* Na2ZnGeO4 in Pc: DFT (r2SCAN) total magnetic moment per atom 0.00 μB/atom
* Rb4SnO3 in Pbca: r²SCAN+rVV10 calculated density 4.44 g/cm3, energy above the lowest-energy combination of other phases -24 meV/atom, atomisation energy per atom 3.39 eV atom⁻¹
* BiSc₃S₆ in P2₁/m, no. 11: r²SCAN+rVV10, without spin-orbit coupling, averaged at 300 K, over all directions average effective mass of holes 0.96 m₀
* MoB in I41/amd: r²SCAN, quasi-harmonic to first order average linear CTE at 300 K (r2SCAN) 5.5 ppm/°C, r²SCAN mean coefficient of linear thermal expansion (CLTE) between 300 and 1000 K 6.7 ppm/°C, r2SCAN Grüneisen parameter γ at 300 K 1.75, thermal pressure coefficient αK_T at 300 K calculated with r²SCAN 5.24 MPa/K
* Ti₇Ta₈RuC₁₆ in P1̄, no. 2, (13̄1)-oriented surface: DFT (r2SCAN) specific surface energy 1.69 J/m²
* InGa₂AlO₆ in Cm, no. 8: r²SCAN+rVV10 total magnetic moment per atom 0.00 μB/atom
* KSrTa₂O₆ in P4/mmm, no. 123, pair: K Sr: a learned potential, in random cells that it relaxed and DFT didn't MLFF-predicted energy of ordering for MLFF-relaxed structures not relaxed in DFT 4 meV/atom
* CdZr₆N₄ in Cmcm, no. 63: r²SCAN+rVV10 shear modulus of elasticity 102 GPa, Young's modulus of elasticity 260 GPa
* PrIr₃B₂ in P6/mmm, no. 191: r²SCAN+rVV10 (remark: 4f moments left out) total magnetic moment per atom 0.00 μB/atom
* Mn₄N₃ in I4/mmm, no. 139, (100)-oriented surface: DFT (r2SCAN) (remark: on (100), O next to Mn, H to Mn and N) DFT-r2SCAN reaction barrier for H₂O dissociation from the adsorbed molecular precursor 0.55 eV, r2SCAN E_act for surface dissociation of H₂O (gas-phase initial state) 0.12 eV, r2SCAN transition-state energy for H₂O dissociation 0.123 eV
* LaGeSe3 in P21/c: r²SCAN+rVV10 calculated density 5.61 g/cm3, energy above the lowest-energy combination of other phases 2 meV/atom, atomisation energy per atom 4.62 eV atom⁻¹
* Bi₇Ta₃O₁₈ in P1, no. 1: DD-r²SCANH with spin-orbit coupling calculated energy band gap 3.89 eV
* Li₅GaGe₂O₈ in P2₁, no. 4: DFT (r2SCAN) ΔHf -2.14 eV atom⁻¹
* Pt₆GaGe in I4̄2m, no. 121, (101)-oriented surface: RPA, on RPBE's structures adsorption energy of CO in the random phase approximation -1.63 eV
* Ni₅Sn in C2/m, no. 12: DFT (r2SCAN) Wulff shape elongation 1.02, Wulff shape flatness 1.064, Wulff area fraction of the main facet family 35 %, ⟨γ⟩_Wulff 1.71 J/m², ΔEf (5 nm particle) 0.131 eV atom⁻¹, Wulff shape sphericity Ψ 0.92
* c-BAs: an optimally tuned hybrid (PBE-based, with a spin-orbit correction) calculated lowest direct band gap minus fundamental band gap from the optimally tuned hybrid 2.12 eV